Formula, Case, Method, Remark, Solute segregation energy from its most stable site in bulk Cu to the most favourable segregation site (negative for exothermic segregation) [eV]
fcc Cu Σ3(111)[1-10] symmetric tilt GB (coherent twin) with Al solute, 1.51 solute atoms per nm², DFT-PBEsol, the same calculation in r2SCAN missed its lab check; the solute's site lies off the boundary plane, 0.00